{"compound": "Ga2GeSe", "space_group": "I-42d, No. 122", "method": "DFT-PBEsol", "electron effective mass [mₑ]": 0.02}
{"compound": "zirconium(IV) sulfide (ZrS2)", "space_group": "R-3m, No. 166", "system": "2D sheet, 1 ML", "method": "r²SCAN+D3(BJ)", "electron effective mass [mₑ]": 0.53}
{"compound": "Bi2Sb4Se3Te6", "space_group": "Cm, No. 8", "system": "2D sheet, 2-layer stack", "method": "r²SCAN+D3(BJ)-ATM", "electron effective mass [mₑ]": 0.10}
{"compound": "F5GaGe", "space_group": "C2/c, No. 15", "method": "DFT (LDA)", "electron effective mass [mₑ]": 0.87}
{"compound": "Ca2MnI6", "space_group": "R-3", "method": "rVV10", "remark": "doubtful", "electron effective mass [mₑ]": 3.77}
{"compound": "Hf2SeS3", "space_group": "Pm", "method": "HSE06+D3(BJ)", "electron effective mass [mₑ]": 0.45}
{"compound": "Al3Cu3Se8Si", "space_group": "P-4, No. 81", "method": "TASK", "remark": "doubtful", "electron effective mass [mₑ]": 0.43}
{"compound": "Al5As3P2", "space_group": "Imm2, No. 44", "method": "DFT-r2SCAN", "remark": "doubtful", "electron effective mass [mₑ]": 0.32}
{"compound": "Ge3O14Sc4Si", "space_group": "R-3m, No. 166", "method": "DFT-r2SCAN", "remark": "doubtful", "electron effective mass [mₑ]": 1.89}
{"compound": "CdCs2F6Ni", "space_group": "Fm-3m, No. 225", "method": "DFT-PBEsol", "remark": "not the ground state", "electron effective mass [mₑ]": 1.34}
{"compound": "YGaF6", "space_group": "Fm-3m", "method": "mBEEF", "electron effective mass [mₑ]": 0.62}
{"compound": "LuO2", "space_group": "C2/m, No. 12", "method": "DFT-PBEsol", "remark": "doubtful", "electron effective mass [mₑ]": 2.28}